the gas-phase dissociative ionization e⁻ + Si3H8 → Si2H5 + SiH3⁺ + 2 e⁻ by PBE0-D3(BJ)//ωB97X-D3(BJ) (remark: not checked against measurements) => Eth (thermochemical, 0 K) 11.34 eV
gas-phase ion-pair dissociation e⁻ + NbH4 → NbH3⁺ + H⁻ + e⁻ by PBE0-D3(BJ)//ωB97X-D3(BJ) (remark: not checked against measurements) => Eth (thermochemical, 0 K) 10.11 eV
gas-phase dissociative ionization e⁻ + Al(C5Me5)Me2 → AlMe2⁺ + C5Me5 + 2 e⁻ by ωB97M-V//ωB97X-D3(BJ) (remark: not checked against measurements) => Eth (thermochemical, 0 K) 9.39 eV
electron-attachment-induced fragmentation of vapor-phase AsFBr2 into AsFBr⁻ and neutral Br by CCSD(T)//ωB97X-D3(BJ) (remark: not checked against measurements; a ground state's spin is unsure) => Eth (thermochemical, 0 K) 1.06 eV
the gas-phase dissociative electron attachment e⁻ + SiPhCl2 → SiPhCl⁻ + Cl by ωB97M-V//ωB97X-D3(BJ) (remark: not checked against measurements) => Eth (thermochemical, 0 K) 2.05 eV
the gas-phase ion-pair formation e⁻ + AlF3(NHMe2) → AlF3⁻ + HNMe2⁺ + e⁻ by ωB97M-V//ωB97X-D3(BJ) (remark: not checked against measurements) => Eth (thermochemical, 0 K) 9.28 eV
gas-phase ion-pair formation e⁻ + TeCl(NMe2) → TeCl⁻ + NMe2⁺ + e⁻ by B2GP-PLYP-D3(BJ)//ωB97X-D3(BJ) (remark: not checked against measurements; a ground state's spin is unsure; the ion is taken intact, though it has a lower isomer) => Eth (thermochemical, 0 K) 8.55 eV
the gas-phase dissociative ionization e⁻ + TeH(OMe) → Te(OMe)⁺ + H + 2 e⁻ by r²SCAN-D4//ωB97X-D3(BJ) (remark: not checked against measurements) => Eth (thermochemical, 0 K) 10.79 eV
gas-phase ion-pair formation e⁻ + SnMe(OH)2 → SnMe(OH)⁺ + OH⁻ + e⁻ by PBE0-D3(BJ)//ωB97X-D3(BJ) (remark: not checked against measurements) => Eth (thermochemical, 0 K) 8.94 eV
gas-phase ion-pair dissociation e⁻ + ScCl3(OH2) → ScCl2(OH2)⁺ + Cl⁻ + e⁻ by CCSD(T)//ωB97X-D3(BJ) (remark: not checked against measurements) => Eth (thermochemical, 0 K) 8.05 eV
gas-phase dissociative electron attachment e⁻ + nacnac → CH3NCCHC(CH3)NCH3 + CH3⁻, parent molecule: the neutral radical of the N,N'-dimethyl-2,4-pentanediiminato ligand by PBE0-D3(BJ)//ωB97X-D3(BJ) (remark: not checked against measurements) => Eth (thermochemical, 0 K) 1.86 eV
the gas-phase dissociative ionization e⁻ + Me2NNH2 → CH3NNH2⁺ + CH3 + 2 e⁻, parent molecule: 1,1-dimethylhydrazine by ωB97M-V//ωB97X-D3(BJ) => Eth (thermochemical, 0 K) 9.67 eV